First-principles data

h-BN, pair made of carbon on the boron site and carbon on the boron site, at the measured lattice, charge +1, spin 1/2, about C2v symmetry, nucleus: B with 3 N at 1.42 to 1.52 Å, 2.49 Å from the atom with the most spin by HSE (remark: in a test radical the isotropic part was over 25% off the all-electron value) -> isotropic component of the boron-11 hyperfine interaction 1.90 MHz, A_dip(¹¹B) (A∥ = A_iso + 2A_dip) -0.31 MHz